DFT results

Calculations on an m-ZrO2 (111) slab in vacuum (P21/c, 5 cation layers) (5 H2O adsorbed on each surface per 49 Å² cell) with one-shot HSE06 on r2SCAN+rVV10 orbitals and geometries (remark: not checked against measurements; some molecules are loosely bound and turn easily; sensitive to the arrangement of H) yield an ionization energy shift with respect to the bare film (referenced to the bulk band edge, average of both faces) of -1.70 eV. Calculations on an m-Hf0.5Zr0.5O2 (111) slab in vacuum (P21/c, 5 cation layers) (Hf/Zr in alternate layers, double-sided adsorption, 4 HF per side, cell area 49 Å²) with one-shot HSE06 on r2SCAN+rVV10 orbitals and geometries (remark: not checked against measurements; sensitive to the arrangement of H) yield an ionization energy shift with respect to the bare film (referenced to the bulk band edge, average of both faces) of 0.26 eV. With one-shot HSE06 on r2SCAN+rVV10 orbitals and geometries, we obtain for a free-standing (100) film of 6 cation layers cut from polar orthorhombic (Pca21) HfO2 (polar axis c, with 1 × (O replaced by NH) on each face per 25 Å² cell) (remark: not checked against measurements; sensitive to the arrangement of H) an ionization energy shift with respect to the bare film (referenced to the bulk band edge, average of both faces) of -1.12 eV. With one-shot HSE06 on r2SCAN+rVV10 orbitals and geometries, we obtain for a free-standing (100) film of 8 cation layers cut from anatase (I41/amd) TiO2 (2×1 cell, with 4 H2O taken up on each face per 72 Å² cell) (remark: not checked against measurements; sensitive to the arrangement of H) an ionization energy shift with respect to the bare film (referenced to the bulk band edge, average of both faces) of -0.72 eV.